Task: estimate the r2SCAN result for largely disordered CaCd deposited on amorphous ZrO2 (remark: a learned potential made the glass).
Answer: separated-electrode WF 2.887 eV and rigid work of separation 2.992 J/m^2